Within r2SCAN+rVV10, a nanosheet of MoNbS4 (under an in-plane biaxial strain of +2%) is found to have a work function Φ of 6.2 eV. BaCuSO in Pmmm was studied in hybrid DFT (HSE06), where its N(E) within ~0.2 eV of E_F equals 0.206 states/eV per atom and its Fermi velocity averaged over the Fermi surface equals 7.164 10⁵ m/s. VAg2BaTeS2Se in P1 was studied in EV93, where its N(E) within ~0.2 eV of E_F equals 0.435 states/eV per atom, its spin polarization near the Fermi level equals 100 % and its maximum local spin moment equals 1.098 μ_B. Within PET-OMat-S (machine-learned potential), Zr4Ir2Co in R-3m (-1% biaxial strain in the (0001) plane) is found to have a V/N of 19 Å³/atom.